{"compound": "Pd4Au4Ag(100)", "space_group": "I4/mmm", "system": "16.9 Å film", "method": "r²SCAN+SOC", "vacuum work function [eV]": 5.04}